Compound  Space group  Method  Result
Co4Ni8Cu  C2/m  DFT-r2SCAN  shortest Co–Ni bond length 2.43 Å; shortest Ni–Cu bond length 2.46 Å
LaRh4Zn8  I4/mmm  DFT-r2SCAN  shortest Rh–Zn bond length 2.56 Å; first-neighbor distance r(Zn–Zn) 2.63 Å; shortest La–Zn bond length 2.95 Å
Ca2Ir  I4/mcm  DFT-r2SCAN  shortest Ca–Ir bond length 2.98 Å
UZrN2  R-3m  DFT-r2SCAN  shortest Zr–N bond length 2.29 Å; shortest U–N bond length 2.46 Å
Tb3Ag3Ga8  Immm  DFT-r2SCAN  first-neighbor distance r(Ga–Ga) 2.49 Å; shortest Ag–Ga bond length 2.63 Å; shortest Tb–Ga bond length 3.07 Å
LaPtSb  P63mc  r²SCAN+rVV10  shortest Pt–Sb bond length 2.65 Å; shortest La–Pt bond length 3.23 Å
Ba2ZnAl4Si3  P-4m2  DFT-r2SCAN  shortest Al–Si bond length 2.62 Å; shortest Zn–Al bond length 2.62 Å; shortest Ba–Zn bond length 3.41 Å
Tl4Pm3YS8  R-3m  r²SCAN+rVV10  shortest Y–S bond length 2.77 Å; shortest Pm–S bond length 2.81 Å; shortest Tl–S bond length 3.21 Å